formula  symmetry  functional  calculated bandgap [eV]
triclinic Cd2Hg4SeS5  P1  SOGGA11  0.80